First-principles data

With ωB97X-D3(BJ), we obtain for gaseous InH2⁻ (singlet, anion of: indium dihydride) a Hirshfeld atomic charge of In of -0.42 e and a net charge on each H atom from Hirshfeld population analysis of -0.29 e.

With LAK on r²SCAN geometries, we obtain for a Zn atom (bonded to 5 O at 1.91 to 2.41 Å) in InGaZnO4 (amorphous, low density, 5.53 g/cm³) (defect-free, quenched sample 1) (remark: such values missed their lab check; a learned potential made the glass) a ⁶⁷Zn NQCC (C_Q) of -19.2 MHz.

With r²SCAN ΔSCF on HSE06 geometries, we obtain for a Si atom (bonded to 1 O at 1.61 Å, 1 F at 1.62 Å and 2 Si at 2.30 to 2.31 Å; bonded to the added F; 2.6 Å into the Si from the interface) at a regular Si-Si bond with added 2 F (charge 0; 0.6 Å into the Si from the interface) in a stack of SiO2/Si(001) stack (structure 3) (remark: atoms' shifts narrowly missed their lab check; one small model of the interface; atoms move off their sites; the frozen core made Si's shifts 12% too large in test molecules) a ΔEB(Si 2p) relative to the same atom in the defect-free system of 1.26 eV.

Calculations on the gas-phase reaction ZrCl2(OiPr)2 → ZrCl(OiPr)2 + Cl with CCSD(T)//PBE0-D3(BJ) (remark: not checked against measurements) yield a bond dissociation enthalpy at 298 K of 492.1 kJ/mol.

Calculations on planar layered-hexagonal AlN, constrained flat (clamped to the wurtzite phase's (0001) plane at 0% biaxial strain) with RPA@r²SCAN on r²SCAN+rVV10 geometries (remark: not checked against measurements) yield a ΔE vs. wurtzite film of 435.8 meV per formula unit.

With rev-vdW-DF2//PBE0-D3(BJ), we obtain for the gas-phase reaction CH3CH(CH3)NHCCH → CH3CHCH2 + CHCNH2 (remark: the same calculation in ωB97M-V missed its lab check on main-group barriers) an activation enthalpy of an individual reaction step at 298 K of 232.7 kJ/mol.

With r²SCAN+rVV10 with HSE06 band edges, we obtain for Re_Mo in 2H-molybdenum diselenide (P63/mmc) (remark: spin-orbit coupling matters here, and is left out; less sure for a partly filled d or f shell; a charge may not be stable) an E(1−/0) - E_VBM of 1.36 eV and an E_CBM - E(1−/0) of 0.03 eV.

With HSE06-D3(BJ)//r²SCAN+rVV10, we obtain for the reaction [C4H10O3P]* + Ru(tmm)(CO)3 → [C4H10O3P]Ru(tmm)(CO)2* + CO (Ru(tmm)(CO)3 = tricarbonyl(trimethylenemethane)ruthenium) at a full inhibitor layer of butylphosphonic acid (bound by BuPO3H2 + OH* → PC4H10O3* + H2O; 0.7 per nm²) on SiOCH, modeled as methylated amorphous SiO2 with 2.8 Si-CH3 and 1.4 OH per nm² (1.45 nm² cell) (remark: not checked against measurements; an unconfirmed saddle; one patch of a glass that a learned potential made; the slab may have a lower form) an apparent activation energy relative to the separated reactants of 1.30 eV and an activation energy Ea referenced to the adsorbed state of 1.96 eV.

Calculations on the reaction Ge2H6 → GeH2(GeH3)* + H* (opening one of the surface's Si-Si bonds) on Si(100)-(2×1) with two H per dimer, one on each dimer atom (1.18 nm² cell) with r²SCAN+rVV10 (remark: this method missed its lab check on barriers) yield an activation energy Ea referenced to the adsorbed state of 2.25 eV and an apparent activation energy relative to the separated reactants of 1.90 eV.

Calculations on an O atom (bonded to 3 Zn at 1.86 to 1.90 Å) in amorphous GaZnO_x (Ga/Zn = 1/5) (defect-free, quenched sample 2) with r²SCAN with semicore states (remark: such values missed their lab check; a learned potential made the glass) yield a ¹⁷O C_Q of 4.32 MHz.

With r²SCAN ΔSCF on r²SCAN+rVV10 geometries, we obtain for a C atom (bonded to 2 H and 2 C; one of 2 alike) of intact adsorbed trimethyl(pyrrolidino)silane on amorphous HfO2 with 6.7 OH per nm² (coverage 0.84 per nm²) (remark: not checked against measurements; one small patch, and a learned potential made the glass) a core-level C 1s binding-energy shift (relative to C bonded to 2 H and 2 C in gaseous SiMe3(NC4H8)) of -0.88 eV, an initial-state part of the C 1s shift (relative to C bonded to 2 H and 2 C in gaseous SiMe3(NC4H8)) of 0.31 eV and a final-state (screening) part of the C 1s shift (relative to C bonded to 2 H and 2 C in gaseous SiMe3(NC4H8)) of -1.19 eV.

With PBEsol, we obtain for ZrO2 in the polar orthorhombic Pca2_1 structure with Al replacing 12.5% and Si replacing 6.25% of the cations, charge-balanced by vacancies on 3.12% of the O sites (stress-free, one quasi-random Zr26Al4Si2O62 cell, single domain, axis 1 the long one and 3 along the polarization as counted from fluorite) (remark: not checked against measurements; the polar phase is strongly distorted) an elastic stiffness C44 of 60 GPa, an elastic stiffness C55 of 26 GPa and an elastic stiffness C66 of 68 GPa.

Calculations on Ga on N's site in wurtzite GaN (P63mc) (charge -2, atom: N with 4 Ga at 1.90 to 1.99 Å, 3.3 Å from the defect) with r²SCAN ΔSCF (remark: such values missed their lab check) yield a N 1s XPS chemical shift relative to the defect-free host of -1.08 eV, a N 1s initial-state CLS vs. defect-free bulk of -0.98 eV and a final-state relaxation contribution to the N 1s BE shift from the perfect-lattice value of -0.10 eV.

Calculations on [MnCl4(H2O)2]⁻(aq) (octahedral, quintet) with B3LYP-D4/C-PCM with no outer waters yield a shortest Mn–Cl bond length of 2.321 Å, a max. Mn-Cl bond distance of 2.327 Å and a Mn–O(water) bond distance of 2.329 Å.

Calculations on dissociative electron attachment to gas-phase IrO2F yielding IrOF⁻ + O with CCSD(T)//ωB97X-D3(BJ) (remark: not checked against measurements; a large triples correction) yield a thermochemical threshold at 0 K of 1.90 eV.

Calculations on Zn on B's site in BN (F-43m) (charge +1, 2 unpaired electrons) with r²SCAN (remark: rough, as its spin state depends on the k-points; sensitive to a small gap between the defect's levels) yield a smallest eigenvalue of the on-site force-constant matrix of Zn of 24.2 eV/Å², an on-site force constant of Zn along the intermediate principal axis of 24.2 eV/Å² and an on-site force constant of Zn along the stiffest direction of 32.7 eV/Å².